Crystal & Space group & Case & Functional & Result \\
\hline
YLuV$_{2}$Se$_{8}$ & I-4, No. 82 & (001) in-plane biaxial strain of -0.75% & PET-MAD-S 1.6 (machine-learned potential) & lowest optical phonon at the zone centre (negative if imaginary) 47.22 cm⁻¹ \\
TiGaB & P-6m2, No. 187 & - & GGA-PBEsol & volume 11.9 Å³/atom \\
double perovskite Ba2ScNbO6 & Fm-3m & - & DD-r²SCANH & calculated band gap 4.87 eV \\
Ga$_{2}$TeS & P-3m1, No. 164 & applied [1-100]–[0001] shear of +6.75% & r²SCAN+D3(BJ) & calculated band gap 1.10 eV \\